Calculated properties

Formula; System; Method; Remark; Result
gas-phase reaction TiH(OiPr)3 → Ti(OiPr)2 + iPrOH; -; PBE0-D3(BJ); "not checked against measurements; the saddle lies below the separated products; the products need a change of spin"; "enthalpy of activation at 298 K (one step) 236.4 kJ mol⁻¹; one-step entropy change on activation at 298 K and 1 bar 2 J/(mol K)"
gas-phase reaction Pt(MeCp)(CH3)3 → Pt(CH3)2 + cyclo[C(CH3)CHCH(CH3)CHCH]; -; rev-vdW-DF2//PBE0-D3(BJ); the same calculation in ωB97M-V missed its lab check on main-group barriers; activation enthalpy at 298 K (one step) 178.0 kJ mol⁻¹
gas-phase reaction WHF4 → WF3 + HF; -; r2SCAN-D4//PBE0-D3(BJ); "not checked against measurements; the saddle lies below the separated products; the products need a change of spin"; enthalpy of activation at 298 K (one step) 195.0 kJ mol⁻¹
gas-phase reaction TiCp(NMe2)3 + SiH4 → TiCpH(NMe2)2 + SiH3(NMe2); -; CCSD(T)//PBE0-D3(BJ); "not checked against measurements; a lower saddle may have been missed"; enthalpy of activation at 298 K (one step, relative to separated reactants) 82.2 kJ mol⁻¹
gas-phase reaction Ge(OiPr)2 → Ge(OH)(OiPr) + propene; -; CCSD(T)//PBE0-D3(BJ); not checked against measurements; enthalpy of activation at 298 K (one step) 257.5 kJ mol⁻¹
gas-phase reaction SiH2I2 + N2H4 → SiH2INHNH2 + HI; -; PBE0-D3(BJ)//ωB97X-D3(BJ); "the same calculation in ωB97M-V missed its lab check on activation energies; the saddle lies below the separated products"; ΔH‡ (298 K, singlet path, vs. separated reactants) -0.5 kJ mol⁻¹
the gas-phase reaction ReO3Me + H2O → ReO3(OH) + CH4; -; ωB97M(2)//PBE0-D3(BJ); "not checked against measurements; the barrier from the reactants' complex may be much higher"; enthalpy of activation at 298 K (one step, relative to separated reactants) 145.8 kJ mol⁻¹
gas-phase ligand-exchange route leading from MoO2I2 + SiH3N(CH3)2 to MoO2(N(CH3)2)I + SiH3I; -; ωB97M-V//ωB97X-D3(BJ); not checked against measurements; ΔH‡ (298 K, singlet path, vs. separated reactants) 34.6 kJ mol⁻¹
the gas-phase reaction CoCp(CO)2 + Si(OH)(NH2)3 → Co(OSi(NH2)3)(CO)2 + CpH; "second reactant: a molecular model of a silanol on nitride; surface modeled: silicon nitride"; r2SCAN-D4//ωB97X-D3(BJ); "not checked against measurements; the saddle lies below the separated products; another of the model's groups binds in the highest saddle, which may lie too low"; enthalpic barrier at 298 K from infinitely separated reactants along the triplet reaction path 107.5 kJ mol⁻¹
gas-phase reaction MoO2Br2 + C6H5OH → MoO2(OC6H5)Br + HBr; "second reactant: a molecular model of a phenolic hydroxyl; surface modeled: an oxidised carbon mask, or a resist"; ωB97M-V//ωB97X-D3(BJ); not checked against measurements; ΔH‡ (298 K, singlet path, vs. separated reactants) 46.2 kJ mol⁻¹
gas-phase reaction Pd(acac)2 + HF → PdF(acac) + Hacac; acac: acetylacetonato; r2SCAN-D4//PBE0-D3(BJ); "not checked against measurements; the saddle lies below the separated products; the barrier from the reactants' complex may be much higher"; enthalpy of activation at 298 K (one step, relative to separated reactants) 56.9 kJ mol⁻¹
gas-phase reaction Hf(OtBu)4 + H2S → Hf(OtBu)3(SH) + tBuOH; -; ωB97M(2)//PBE0-D3(BJ); "not checked against measurements; the saddle lies below the separated products; the barrier from the reactants' complex may be much higher"; enthalpy of activation at 298 K (one step, relative to separated reactants) 6.8 kJ mol⁻¹
gas-phase reaction Sn(dmamp)2 + H2O → Sn(OH)(dmamp) + Hdmamp; dmamp: 1-dimethylamino-2-methyl-2-propoxo; r2SCAN-D4//PBE0-D3(BJ); "not checked against measurements; the saddle lies below the separated products; the barrier from the reactants' complex may be much higher"; enthalpy of activation at 298 K (one step, relative to separated reactants) 24.9 kJ mol⁻¹
gas-phase reaction V(NEtMe)4 + H2O → V(NEtMe)3(OH) + HNEtMe; -; PBE0-D3(BJ); "not checked against measurements; the barrier from the reactants' complex may be much higher"; "enthalpy of activation at 298 K (one step, relative to separated reactants) 12.0 kJ mol⁻¹; entropy change from separated reactants to the transition state of one step (298 K, 1 bar) -189 J/(mol K)"
gas-phase reaction SiH3(NEt2) → SiH2 + HNEt2; -; r2SCAN-D4//PBE0-D3(BJ); "not checked against measurements; the saddle lies below the separated products"; enthalpy of activation at 298 K (one step) 251.9 kJ mol⁻¹
gas-phase reaction NbI5 + H2O → NbI4(OH) + HI; -; PBE0-D3(BJ); "not checked against measurements; the barrier from the reactants' complex may be much higher"; "enthalpy of activation at 298 K (one step, relative to separated reactants) 24.1 kJ mol⁻¹; entropy change from separated reactants to the transition state of one step (298 K, 1 bar) -145 J/(mol K)"
gas-phase reaction Ir(hfac)(chd) + H2 → IrH(chd) + Hhfac; chd: 1,3-cyclohexadiene, hfac: hexafluoroacetylacetonato; ωB97M-V//PBE0-D3(BJ); "not checked against measurements; the saddle lies below the separated products; oxidative addition wasn't searched"; "enthalpy of activation at 298 K (one step, relative to separated reactants) 99.2 kJ mol⁻¹; ΔG‡ (298 K, 1 bar), one step, relative to separated reactants 131 kJ mol⁻¹; ΔG‡ (500 K, 1 bar), one step, relative to separated reactants 154 kJ mol⁻¹; ΔG‡ (700 K, 1 bar), one step, relative to separated reactants 178 kJ mol⁻¹"
gas-phase reaction AlHF2 → AlF + HF; -; ωB97M-V//PBE0-D3(BJ); this method missed its lab check on main-group barriers; activation enthalpy at 298 K (one step) 302.7 kJ mol⁻¹
gas-phase reaction HfCp2Cl2 + HOSiH2OSiH2OH → Hf(OSiH2OSiH2OH)Cp2Cl + HCl; "second reactant: a molecular model of a pair of neighbouring silanols; surface modeled: silica"; r2SCAN-D4//ωB97X-D3(BJ); "not checked against measurements; the saddle lies below the separated products; a proton relay through the neighboring OH wasn't searched, and can be far lower; a lower saddle may exist"; ΔH‡ (298 K, singlet path, vs. separated reactants) -16.0 kJ mol⁻¹
the gas-phase reaction WCl5 + Si(OH)2(OSiH3)2 → W(OSi(OH)(OSiH3)2)Cl4 + HCl; "second reactant: a molecular model of a geminal silanol; surface modeled: silica"; PBE0-D3(BJ)//ωB97X-D3(BJ); "not checked against measurements; strong spin-orbit coupling is left out"; enthalpy of the doublet transition state relative to the separated reactants at 298 K -22.3 kJ mol⁻¹
gas-phase reaction W(NEt2)6 + NH3 → W(NH2)(NEt2)5 + HNEt2; -; PBE0-D3(BJ); "not checked against measurements; the barrier from the reactants' complex may be much higher"; "enthalpy of activation at 298 K (one step, relative to separated reactants) 282.7 kJ mol⁻¹; entropy change from separated reactants to the transition state of one step (298 K, 1 bar) -178 J/(mol K)"
gas-phase reaction MoO2Cl2 + HF → MoO2FCl + HCl; -; r2SCAN-D4//PBE0-D3(BJ); "not checked against measurements; the barrier from the reactants' complex may be much higher"; enthalpy of activation at 298 K (one step, relative to separated reactants) 27.1 kJ mol⁻¹
gas-phase reaction TaBr5 + SiH4 → TaHBr4 + SiH3Br; -; PBE0-D3(BJ); not checked against measurements; "enthalpy of activation at 298 K (one step, relative to separated reactants) 59.9 kJ mol⁻¹; entropy change from separated reactants to the transition state of one step (298 K, 1 bar) -138 J/(mol K)"
gas-phase reaction GeH3(OSiMe3) → GeH2 + SiMe3(OH); -; CCSD(T)//PBE0-D3(BJ); not checked against measurements; enthalpy of activation at 298 K (one step) 244.1 kJ mol⁻¹
gas-phase reaction SiCl2(CH3)2 → SiCl(CH2)(CH3) + HCl; -; rev-vdW-DF2//PBE0-D3(BJ); "the same calculation in ωB97M-V missed its lab check on main-group barriers; the saddle lies below the separated products"; activation enthalpy at 298 K (one step) 288.0 kJ mol⁻¹
gas-phase reaction Si(CH3)3(OCH3) + Si(OH)(CH3)(OSiH3)2 → Si(CH3)(OSiH3)2(OSi(CH3)3) + CH3OH; "second reactant: a molecular model of a silanol beside a methyl; surface modeled: a low-k organosilicate"; PW6B95-D3(BJ)//ωB97X-D3(BJ); not checked against measurements; ΔH‡ (298 K, singlet path, vs. separated reactants) 89.1 kJ mol⁻¹
gas-phase reaction Rh(MeCp)(chd) → Rh(cyclo[CH2CHCHCHCHCH]) + MeCpH; MeCpH: 1-methylcyclopentadiene, chd: 1,3-cyclohexadiene; r2SCAN-D4//PBE0-D3(BJ); "the same calculation in ωB97M-V missed its lab check on main-group barriers; the saddle lies below the separated products"; activation enthalpy at 298 K (one step) 261.2 kJ mol⁻¹
the gas-phase reaction Ti(NMe2)3(NEt2) → TiH(NMe2)3 + EtN=CHMe; -; ωB97M(2)//PBE0-D3(BJ); not checked against measurements; enthalpy of activation at 298 K (one step) 176.7 kJ mol⁻¹
gas-phase reaction Mn(EtCp)2 + HF → Mn(EtCp)F + EtCpH; -; ωB97M(2)//PBE0-D3(BJ); "not checked against measurements; a ground state's spin is unsure; the products need a change of spin; the barrier from the reactants' complex may be much higher"; enthalpy of activation at 298 K (one step, relative to separated reactants) 150.5 kJ mol⁻¹
gas-phase reaction BCl2(O2CH) → BHCl2 + CO2; -; PBE0-D3(BJ); not checked against measurements; "enthalpy of activation at 298 K (one step) 153.8 kJ mol⁻¹; one-step entropy change on activation at 298 K and 1 bar -18 J/(mol K)"
gas-phase reaction Al(Me-amd)Cl2 → Al(CH3)Cl2 + CH3NCNCH3; Me-amd: N,N'-dimethylacetamidinate; ωB97M(2)//PBE0-D3(BJ); "the same calculation in ωB97M-V missed its lab check on main-group barriers; the saddle lies below the separated products; a bond opens before this saddle, over an unknown barrier"; activation enthalpy at 298 K (one step) 257.4 kJ mol⁻¹
exchange reaction AlH(CH3)2(g) + SiH2Cl2(g) → AlH(CH3)Cl(g) + SiH2ClCH3(g); -; ωB97M-V//ωB97X-D3(BJ); not checked against measurements; ΔH‡ (298 K, singlet path, vs. separated reactants) 61.5 kJ mol⁻¹